DFT results

PET-OMat-S (machine-learned potential) predicts that a neutral C monovacancy in C3Hf4N [Pm-3m] (pure-element reservoirs, 32-atom supercell) has an energy of formation of 1.8 eV.

WC gives As4NbV [Cm] (remark: doubtful: it includes the strain energy of another functional's geometry) an enthalpy of formation of -0.5 eV/atom.

DFT (PBEsol) gives MgSnO2 [P21/m] an enthalpy of formation of -1.9 eV/atom.

DFT-LDA predicts that the ordered In0.5Al0.5Sb(11-20) surface [P3m1] (4.5 Å thick film) has an electron affinity χ of 3.9 eV.

DFT-LDA predicts that ordered Sn0.2Si0.8C [P3m1] has a computed largest Eg near the Fermi energy of 0.965 eV and a computed gap between the highest occupied and lowest unoccupied levels of 0.965 eV.

DFT (r2SCAN) gives W3Re [Immm] a DOS near EF (about ±0.2 eV) of 0.581 states/eV per atom and an average vF of 6.477 10⁵ m/s.

DFT-LDA predicts that the hexagonal Pt2Si(10-10) surface (5.6 Å thick film) (remark: doubtful: it includes the strain energy of another functional's geometry) has a specific surface energy of 2.2 J m⁻².

PW91 predicts that HSeY [P-6m2] has a V/N of 17 Å³/atom.